Simulation summary

Crystal & Space group & Functional & Remark & Result \\
\hline
H2CdSnO4 & Pm & DFT (PBE) & doubtful & directionally averaged hole effective mass (harmonic mean) 1.759 mₑ \\
GeSn2SiO8 & C2/m & DFT (PBE) & - & cell volume per atom 11 Å3/atom \\
MgO$_{5}$Zn$_{4}$ & R3m & DFT (PBE) & - & length of lattice vector a 3.272 Å; c-axis length 39.96 Å; ρ 4.919 g cm⁻³; average nearest-neighbour interatomic distance 1.999 Å; shortest center-to-vertex distance in the Mg coordination polyhedron 1.987 Å; distance from Mg to its farthest first-shell neighbor 1.992 Å \\
magnesium thiochromite & Fd-3m & DFT (PBEsol) & - & cell volume per atom 18 Å3/atom \\